First-principles data

formula	symmetry	functional	remark	formation energy [eV/atom]
AlPdBaSi2	#119	HSE06 hybrid DFT	doubtful: it includes the strain energy of another functional's geometry	-0.58
PbZn$_{4}$Te$_{3}$Se$_{2}$	C2/m	HSE06 hybrid DFT	-	-0.37
IrTeCl	P3m1	DFT-LDA	doubtful: it includes the strain energy of another functional's geometry	-0.30
Cs$_{2}$BaSrF$_{6}$	Fm-3m	AM05	doubtful: it includes the strain energy of another functional's geometry	-3.32
TaAu3Al2	P4/mmm	optPBE-vdW	-	-0.20
In$_{3}$Ga$_{2}$P$_{2}$Sb$_{3}$	C2	r2SCAN meta-GGA	-	-0.29
RuPd$_{5}$	P-62m	SevenNet-l3i5 (machine-learned potential)	-	0.10
Pb$_{4}$GeSn$_{3}$	Amm2	DFT (PBEsol)	-	0.21